DFT results

Compound  Space group  System  Method  Remark  Result  lab value
Pt3RuSi4Zr4  Pm, monoclinic  Sb at the Si position (site 2 of 4), 1 in 8  PBE  -  length of lattice vector a 6.677 Å; unit-cell parameter b 3.968 Å; cell length c 7.646 Å; ⟨d⟩ from the doped site to its 9 NNs 2.809 Å; ΔV/V (per-atom volumes) 2.626 %  -
Y2ZnHg  Fm-3m  -  PBE  -  electronic DOS in a window of about ±0.4 eV centered on the Fermi energy 0.920 states/eV per atom; directionally averaged bare plasma frequency 3.673 eV; orientation-averaged ρλ product 13.63 10⁻¹⁶ Ω m²; mixing enthalpy with respect to Pm-3m YZn and Pm-3m YHg 10.91 meV per atom  -
Pb6S5Se  C2/m, monoclinic  -  PBE  -  length of lattice vector a 14.16 Å; unit-cell parameter b 4.269 Å; cell length c 12.08 Å; density ρ 7.452 g/cc; mean nearest-neighbour (NN) spacing 2.997 Å; lattice parameter β (conventional cell) 115.2 deg  -
rutile NiF2  P42/mnm  -  LDA  -  highest spin moment of any atom 1.557 Bohr magnetons  ordered moment = 2 μB (rutile, for Ni)
α-GeSe  Pnma, orthorhombic  -  rev-vdW-DF2  -  computed E_g 0.62 eV  band gap = 1.16 eV (orthorhombic)
Cl3Fe  P312, trigonal  freestanding sheet, 2 layers  rev-vdW-DF2  -  highest spin moment of any atom 3.827 Bohr magnetons  -
ordered W0.5Mo0.5S2  Pmmn, orthorhombic  freestanding sheet, 2 layers  r2SCAN+D3(BJ)  -  mean nearest-neighbour (NN) spacing 2.401 Å; thickness between the outermost atoms 9.323 Å; average spacing between adjacent layers 6.206 Å  -
beta-tin Si  -  (001) surface, 22.4 Å film  SCC-DFTB (tight binding)  -  electronic DOS in a window of about ±0.2 eV centered on the Fermi energy 0.393 states/eV per atom  -
rutile SnO2  P42/mnm  (001) surface, 8.1 Å film  PBE  -  computed lowest direct band-gap energy E_dir 0.439 eV  SnO2 (P42/mnm): band gap = 3.6 eV (n-type)
TiAl2  I41/amd  (001) surface, 12.0 Å film  PET-MAD-S 1.6 (machine-learned potential)  -  surface energy σ 1.68 J m⁻²  -
Zr2CN  P-3m1  neutral Zr vacancy (next to 3 C and 3 N), 36-atom cell  SCAN  -  electronic DOS in a window of about ±0.4 eV centered on the Fermi energy 0.228 states/eV per atom  -
ordered HfS0.5Se0.75Te0.75  P3m1, trigonal  neutral Se vacancy (site 2 of 3), 36-atom cell  PBE+D3(BJ)  -  mean outward displacement of first-shell atoms from the defect site 0.264 Å; greatest distance moved by any host atom 0.269 Å  -
NbO4Zr  P-4m2, tetragonal  under -2.4% of biaxial strain in the (001) plane  PBEsol  doubtful  electronic DOS in a window of about ±0.4 eV centered on the Fermi energy 0.528 states/eV per atom  -
WMoSi4  C2/m  (100) surface, 15.6 Å film  PBEsol  -  E_vac − E_F 4.52 eV  -
GaTe  R3m, rhombohedral  freestanding sheet, 1 layer  optB88-vdW  -  m_h* (harmonic average over directions) 1.937 m_e  -
Bi2Ca2OSr2  Imm2, orthorhombic  (100) surface, 9.6 Å film  PBEsol  -  computed E_g 0.27 eV  -